Calculated properties

formula & symmetry & method & remark & highest Γ-point phonon frequency [cm-1] \\
\hline
tetragonal Ga$_{2}$Hf$_{6}$C & P4/mmm & PET-OMat-S (machine-learned potential) & without LO-TO splitting & 607 \\
cubic PtLi$_{2}$Cl$_{6}$ & Fm$\bar{3}$m & SevenNet-0+D3(BJ) (machine-learned potential) & without LO-TO splitting & 381 \\
Ge2SnSSe2 & P-3m1 & PET-MAD-S 1.6 (machine-learned potential) & without LO-TO splitting & 201 \\
Na2CuCl3 & I4/mmm & MACE-MPA-0 (machine-learned potential) & without LO-TO splitting & 242 \\